Q: What does r²SCAN give for an O atom (neighbours Ga at 1.85 Å (which has 4 O), Ga at 1.94 Å (5 O), Ga at 2.05 Å (5 O); 2.5 Å from the defect) at an O vacancy (charge +2; the missing O was bonded to 3 Ga; nearest metals Ga at 2.2 Å, Ga at 2.5 Å, Ga at 2.5 Å, Ga at 3.0 Å and Ga at 3.6 Å) in amorphous Ga2O3 (remark: such values missed their lab check; a learned potential made the glass)?
A: The ¹⁷O NMR quadrupolar coupling parameter C_Q is -5.54 MHz and the EFG asymmetry parameter η is 0.88.

Task: estimate the LAK on r²SCAN geometries result for an H atom (neighbours Zn at 1.62 Å (which has 3 O), Zn at 1.70 Å (3 O); nearest O at 2.59 and 2.84 Å) at an O vacancy holding one H (charge 0; as H on metal; the missing O was bonded to 1 Ga and 2 Zn; nearest metals Zn at 1.6 Å, Ga at 1.9 Å, Zn at 1.9 Å, Ga at 3.3 Å and Ga at 3.4 Å) in amorphous Ga-Zn oxide (Ga:Zn = 1:1) (remark: a learned potential made the glass; this form is never the stable one in HSE06).
Answer: local s spin magnetization inside the PAW sphere 0.041 electrons

Task: estimate the harmonic transition-state theory on rev-vdW-DF2 result for Ru(acac)2(CO)₂* → Ru(CH₃C(O)CHC(CH₂)O)(acac)(CO)₂* + H* on Ru(101̄5) with 5.9 CO nm⁻² preadsorbed (1.69 nm² cell, acac: acetylacetonate) (remark: this method missed its lab check on clean surfaces' barriers; may be too fast, as any rise to the separated fragments isn't counted).
Answer: log10 of the forward rate constant in s⁻¹ at 200 °C 5.8, log10 of the forward rate constant in s⁻¹ at 300 °C 6.9 and log10 of the forward rate constant in s⁻¹ at 400 °C 7.7

Q: What does RPBE//rev-vdW-DF2 give for Ni(dmap)2 adsorbed on Al/Ni-terminated NiAl(110) precovered with 12.2 Al per nm² (1.64 nm² cell, dmap: 1-dimethylamino-2-propoxide) (remark: the same calculation in rev-vdW-DF2 missed its lab check on clean surfaces)?
A: The ΔE_ads (negative for stable adsorption) is -0.55 eV and the adsorption energy penalty vs. the clean surface (positive = weaker binding) is -0.26 eV.

Q: What does DD-RSH-CAM give for tin on the sulfur site (Sn_S) in rhombohedral molybdenum disulphide (3a site, CN = 3 (Mo), d_avg = 2.40 Å)?
A: The classical barrier for electron capture by multiphonon emission at a center of charge 0 is 1.22 eV.

Q: What does DD-PBE0 on HSE06 geometries give for mercury on the silicon site (Hg_Si) in zinc-blende SiGe (an ordered alloy, charge 0, spin 1, about C3v symmetry, nucleus: Si with 4 Ge at 2.36 to 2.41 Å, 2.36 Å from the atom with the most spin, mean of 3 alike) (remark: the ground state is unsure)?
A: The site spin magnetisation (Voronoi-cell integration) is 0.012 electrons.

Task: estimate the r²SCAN result for oxygen interstitial in low-density a-InGaZnO₄ with a density of 5.24 g cm⁻³ (at a site where it rests at charge 0 as a peroxide ion, with O bonded to Ga at 1.93 Å, Zn at 2.25 Å, In at 2.48 Å, and O bonded to Zn at 2.11 Å, In at 2.15 Å, Zn at 2.38 Å, Fermi level at the conduction band minimum, against ½O2) (remark: a learned potential made the glass; not checked against measurements, and a related check on crystals missed; one site in one model; includes a lasting rearrangement of the glass).
Answer: energy required to form the defect in charge state -2 -1.52 eV

Task: estimate the HSE06 on r²SCAN geometries result for an O atom (bonded to 1 In, 1 Ga and 2 Zn; to 1 In, 1 Ga and 1 Zn without the defect; 2.98 Å from the defect) at an O vacancy (charge +2; the missing O was bonded to 1 Ga and 2 Zn; nearest metals Zn at 2.3 Å, Zn at 2.4 Å, Zn at 2.9 Å, Ga at 3.0 Å and Ga at 3.1 Å) in amorphous mixed oxide of indium, gallium and zinc in the atomic proportions 1:3:6 (remark: such values missed their lab check; a learned potential made the glass; includes a lasting rearrangement of the glass; the sign means little, as η is near 1).
Answer: ¹⁷O NMR quadrupolar coupling parameter C_Q 3.48 MHz

Task: estimate the HSE06 ΔSCF on r²SCAN geometries result for a Ga atom (with a share of the trapped electrons; neighbours O at 1.85, 1.91 and 1.92 Å; nearest metal Ga at 2.42 Å; 1.53 Å from the defect) at an O vacancy (charge 0; the missing O was bonded to 3 Ga; nearest metals Ga at 1.5 Å, Ga at 1.6 Å, Ga at 2.3 Å, In at 3.5 Å and Ga at 3.7 Å) in a-In-Ga-O (cation ratio In:Ga = 1:5) (remark: not checked against measurements; a learned potential made the glass).
Answer: ΔBE(Ga 2p) relative to the Ga mean in the defect-free film -0.17 eV

Task: estimate the r²SCAN result for the 14 O atoms (those within 4 Å of the defect) at an O vacancy holding one H (charge +1; as H on metal; the missing O was bonded to 3 In; nearest metals In at 2.0 Å, In at 2.1 Å, In at 2.3 Å, Zn at 2.8 Å and Ga at 3.3 Å) in amorphous mixed oxide of indium, gallium and zinc in the atomic proportions 3:1:1 (remark: not checked against measurements; a learned potential made the glass; includes a lasting rearrangement of the glass; without the cell's charged background, about 0.2 eV higher per unit of positive charge).
Answer: mean O 1s binding energy shift in the initial-state approximation, relative to the same atoms without the defect 0.05 eV

Task: estimate the G0W0@ωB97X-D3(BJ)//ωB97X-D3(BJ) result for gaseous IrH(PF3)3 (name: hydridotris(trifluorophosphine)iridium) (remark: not checked against measurements).
Answer: ionization energy of occupied level 13, counted from the highest, degenerate levels grouped 18.9 eV, ionization energy of occupied level 14, counted from the highest, degenerate levels grouped 19.6 eV, ionization energy of occupied level 15, counted from the highest, degenerate levels grouped 19.8 eV, ionization energy of occupied level 16, counted from the highest, degenerate levels grouped 22.9 eV, ionization energy of occupied level 17, counted from the highest, degenerate levels grouped 38.7 eV and ionization energy of occupied level 18, counted from the highest, degenerate levels grouped 40.2 eV

Q: What does PBEsol (partly with r²SCAN force constants) + T-matrix and Boltzmann transport give for cobalt on the boron site (Co_B) in boron nitride (space group No. 216) (uncharged, 2 unpaired e⁻) (remark: the same calculation in r2SCAN missed its lab check; leaves out scattering by the defect's spin or reorientation; rough, as its electronic state depends on the k-points; the force constants are rough; sensitive to a small gap between the defect's levels)?
A: The phononic thermal conductivity at 300 K with 1 × 10¹⁷ defects per cubic centimeter is 864 W/m·K, the κph (T = 300 K, n_def = 1 × 10¹⁸ cm⁻³) is 829 W/m·K, the kL (300 K, defect conc. 1e19 cm⁻³) is 660 W/m·K and the phonon thermal conductivity at 300 K and a defect density of 1 × 10²⁰ cm⁻³ is 315 W/m·K.

Q: What does BEEF-vdW on rescaled rev-vdW-DF2 geometries give for out-diffusion of F at the γ-TiAl(110) surface terminated by Al (indices of the four-atom cell, the most weakly bound atom of an adsorbed layer of 10.2 F atoms/nm² (7 per cell), with the others left on the surface, from its most stable site 2.15 to 5 Å deep to that up to 2.15 Å deep) (remark: not checked against measurements; a whole plane shifted sideways, so it may depend on the slab's size; not the effective barrier, as the route passes a lower minimum that would trap the atom)?
A: The energy of the saddle point relative to the starting site, without zero-point energy is 0.21 eV.

Q: What does DFT-LDA give for Hf₀.₅Zr₀.₅O₂:(Sc,P) in the polar Pca2₁ phase, on 6.25% and 6.25% of cation sites respectively (at zero stress, single quasirandom Hf₁₄Zr₁₄Sc₂P₂O₆₄ supercell without domain walls, tensor axes: 1 long axis, 3 along P (P = 0 in fluorite)) (remark: not checked against measurements; linear only in small strains)?
A: The elastic stiffness coefficient c11 (Voigt notation) is 359 GPa, the elastic stiffness coefficient c22 (Voigt notation) is 355 GPa, the elastic stiffness coefficient c33 (Voigt notation) is 351 GPa, the elastic stiffness coefficient c23 (Voigt notation) is 139 GPa, the elastic stiffness coefficient c13 (Voigt notation) is 123 GPa and the elastic stiffness coefficient c12 (Voigt notation) is 153 GPa.

Q: What does harmonic transition-state theory on RPBE//rev-vdW-DF2 give for CH₃OH* → CH₂OH* + H* on Mo(321) precovered with 2.7 CH₂CHCH₂/nm² (A = 1.11 nm²) (remark: the layer rearranges into a higher form than its reference, and a lower one may exist; any barrier to entering the layer is left out)?
A: The log₁₀ of the reaction probability per gas-surface collision at 300 °C, without blocking by the layer is -13.2.

Q: What does HSE give for a sulfur–zirconium defect pair (S_N–Zr_Al) in wurtzite aluminum nitride (space group No. 186) (charge +1, spin 1/2, about Cs symmetry, nucleus: Al with 3 N at 1.85 to 1.86 Å and 1 S at 2.20 Å, 3.83 Å from the atom with the most spin)?
A: The ²⁷Al nuclear quadrupole coupling constant (NQCC) is 11.6 MHz, the EFG asymmetry parameter η is 0.23, the site spin magnetisation (Voronoi-cell integration) is 0.017 electrons, the integrated s spin density inside the atomic PAW sphere is 0.003 electrons, the net p-electron spin within the atom's projector augmented-wave sphere is 0.007 electrons and the integrated d spin density inside the atomic PAW sphere is 0.001 electrons.

Q: What does r²SCAN give for the 36 Zn atoms in a-In-Zn-O (cation ratio In:Zn = 1:1) (defect-free quenched configuration #5) (remark: such values missed their lab check; a learned potential made the glass)?
A: The average magnitude of the ⁶⁷Zn quadrupole coupling constant C_Q over all Zn atoms is 22.1 MHz, the average absolute ⁶⁷Zn NQCC (C_Q) across the 29 sites bonded to 4 O atoms is 22.0 MHz and the average absolute ⁶⁷Zn NQCC (C_Q) across the 6 sites bonded to 5 O atoms is 17.6 MHz.

Q: What does harmonic transition-state theory on RPBE//rev-vdW-DF2 give for the reaction RhCl(CO)2* → RhCl(CO)* + CO* on Si-terminated MnP-type RhSi(011) (axes b < a < c) precovered with 7.6 Cl per nm² (1.58 nm² cell) (remark: the layer rearranges into a higher form than its reference, and a lower one may exist; an adsorbed state may be short-lived; may be too fast, as any rise to the separated fragments isn't counted; the reactant is unbound in this method, so this means little)?
A: The log10 of the forward rate constant in s⁻¹ at 200 °C is 9.3, the log10 of the forward rate constant in s⁻¹ at 300 °C is 10.0 and the log10 of the forward rate constant in s⁻¹ at 400 °C is 10.5.

Q: What does HSE give for Ti_Al-H complex near the a-Al₂O₃/a-InGaZnO₄ interface (1.3 Å deep in a-Al₂O₃, measured from interface 1) (remark: one site in one model; shallow levels aren't counted; the passivant doesn't stay bonded at the defect; its depth differs with its charge)?
A: The charge state stable throughout the band gap of amorphous InGaZnO₄ is 2 e.

Task: estimate the r²SCAN on HSE06 geometries result for a sulfur–oxygen defect pair (S_O–Oᵢ) in low quartz (silicon dioxide) (charge -1, spin 1/2, about C1 symmetry, nucleus: O with 2 Si at 1.60 to 1.64 Å, 3.03 Å from the atom with the most spin) (remark: this charge is never the stable one).
Answer: nuclear quadrupole coupling constant of ¹⁷O -5.55 MHz and site spin magnetisation (Voronoi-cell integration) 0.010 electrons

Task: estimate the ωB97X-D3(BJ) result for the product complex of the gas-phase silylation Rh(EtCp)(cod) + SiH4 → Rh(SiH3)(cod) + EtCpH (singlet; EtCpH: 1-ethylcyclopentadiene, cod: 1,5-cyclooctadiene).
Answer: S_rel (298 K, 1 bar, separated reactants as zero) -168.0 J/(mol K), length of the additional C-Si bond between the two reactants 3.07 Å, Mayer bond index of the additional C–Si bond joining the two reactants 0.13 and sum of Hirshfeld charges on the atoms of the first reactant 0.18 e

Task: estimate the PW6B95-D3(BJ)//ωB97X-D3(BJ) result for the product complex for the gas-phase protonolysis reaction WH(O)F₃ + H₂ → WH₂(O)F₂ + HF (singlet state) (remark: not checked against measurements).
Answer: H_rel (298 K, separated reactants as zero) 83.1 kJ/mol

Q: What does HSE06 on r²SCAN geometries give for a Ga atom (bonded to 4 O; 2.19 Å from the defect) at an O vacancy (charge 0; the missing O was bonded to 3 Ga; nearest metals Ga at 1.5 Å, Ga at 1.9 Å, Ga at 2.2 Å, Ga at 3.1 Å and Zn at 3.4 Å) in amorphous Ga-Zn oxide (Ga:Zn = 2:1) (remark: such values missed their lab check; a learned potential made the glass; includes a lasting rearrangement of the glass)?
A: The ⁷¹Ga NMR quadrupolar coupling parameter C_Q is 34.9 MHz.

Q: What does TASK give for the S_Si substitutional defect near the interface of HfO₂/SiO₂-capped Si₀.₇₅Ge₀.₂₅(001) strained to Si (2.5 Å beneath interface 1 in Si₀.₇₅Ge₀.₂₅, upper (001) Si₀.₇₅Ge₀.₂₅–SiO₂ interface) (remark: one site in one model; one charge is only metastable; includes a wider rearrangement of the stack; the same calculation in HSE06 missed its lab check)?
A: The +2/+1 trap level above the Si₀.₇₅Ge₀.₂₅ valence band edge is -0.19 eV.

Q: What does r²SCAN give for solute Co atoms in intermetallic Ni₂Al₃ (space group No. 164) (Δμi ≤ 0 and vacancy E_f ≥ 0 as the only bounds on the rich limits, no limits from other compounds) (remark: this method missed its lab check)?
A: The equilibrium activation energy Q for diffusion via Ni vacancies in the Ni-rich limit, measured from its lowest-energy site is 4.73 eV and the equilibrium Ea for Ni-vacancy-assisted diffusion from the ground-state site, Al-rich is 3.13 eV.

Task: estimate the harmonic transition-state theory on rev-vdW-DF2 result for scission of surface-bound CCHCHCCCHCHC into surface-bound CHCHCCCHCHC and a carbon adatom on Ir(100) (remark: this method missed its lab check on barriers).
Answer: log10 of the forward rate constant in s⁻¹ at 200 °C -1.2, log10 of the forward rate constant in s⁻¹ at 300 °C 1.4, log10 of the forward rate constant in s⁻¹ at 400 °C 3.2 and 300 °C reverse rate constant per site at unit coverages, log10(k/s⁻¹) -3.4

Q: What does HISS give for C_O-H complex near the a-Al₂O₃/a-In₃GaZn₂O₈ interface (5.3 Å deep in a-In₃GaZn₂O₈, measured from interface 1) (remark: one site in one model; includes a wider rearrangement of the stack; the passivant doesn't stay bonded at the defect; an unsure charge correction; its depth differs with its charge; not checked against measurements)?
A: The detachment energy of hydrogen as a free atom, with the charge state staying at +5 is 6.10 eV.

Q: What does r²SCAN ΔSCF give for a Zn atom (with a share of the trapped electrons; neighbours O at 1.96, 2.03 and 2.24 Å; nearest metal Zn at 2.52 Å; 1.94 Å from the defect) at an O vacancy holding one H (charge -1; as H on metal; the missing O was bonded to 1 In and 3 Zn; nearest metals Zn at 1.7 Å, Zn at 1.9 Å, In at 2.1 Å, Zn at 2.6 Å and Zn at 2.9 Å) in a-In-Zn-O (cation ratio In:Zn = 1:5) (remark: not checked against measurements; a learned potential made the glass; it may ionize in a larger cell; metals trap two of the electrons, and in HSE06 such forms are almost never as stable as charge +1; without the cell's charged background, about 0.2 eV higher per unit of positive charge)?
A: The ΔBE(Zn 2p) relative to the Zn mean in the defect-free film is -0.42 eV.

Q: What does LAK on r²SCAN geometries give for 4H-SiC (space group P6₃mc) in which Cd replaces 6.25% of the C atoms (3.0×10²¹ cm⁻³) (dopants: neutral and periodic, site: hexagonal, neighbors: 4 Si, lattice: undoped r2SCAN, site symmetry: 3m, SOC: off) (remark: not checked against measurements; the structure may be peculiar to so small a cell; another form is close in energy, and other methods may prefer it)?
A: The band velocity relative to the undoped band's, corrected for the dopant array's band folding, valence band, at the level one hole per dopant would reach is 0.73, the unfolded VB spectral weight retention at the one-hole-per-dopant level is 63 %, the Cd character of the VB at the one-hole-per-dopant Fermi level is 0.3 % and the undoped-host share of the valence band on the replaced atom at the Fermi level for one hole per dopant is 4.6 %.

Task: estimate the PBE0-D3(BJ)/SMD//B3LYP-D4 with no outer waters result for the aqueous conversion of [Zr(C2H3O2)2(OH)3]⁻ (distorted pentagonal bipyramidal, singlet, ligand bound by 4 carboxyl O) to [Zr(C2H3O2)2(OH)3(H2O)]⁻ (octahedral, singlet, ligand bound by 2 carboxyl O) (balanced by liquid water; ligand, in any protonation state: acetate) (remark: not checked against measurements).
Answer: ΔG°(25 °C) -5.2 kJ/mol

Task: estimate the optB88-vdW//rev-vdW-DF2 result for the reaction Rh(acac)(cod)* → Rh(acac)* + cod* on Rh(111) precovered with 5.7 CO per nm² (1.57 nm² cell, acac: acetylacetonate, cod: 1,5-cyclooctadiene) (remark: the same calculation in rev-vdW-DF2 missed its lab check on clean surfaces' barriers; only an estimate, as no saddle converged).
Answer: activation barrier relative to the adsorbed reactant 2.48 eV and saddle-point energy with respect to the gaseous reactant -0.66 eV

Task: estimate the r²SCAN on r²SCAN+rVV10 geometries result for a C atom (bonded to 2 H, C and S) of intact adsorbed BuSH on clean Co(0001) surface (areal coverage of 1.19 per square nanometer) (remark: at best metastable, as a reacted form is lower).
Answer: Bader charge on C in the ground state -0.11 e, Bader charge on C in the core-hole state, including the charge of the hole -1.08 e and ΔN_Bader of the adsorbate (core-hole state minus ground state, overestimates charge transfer) 0.69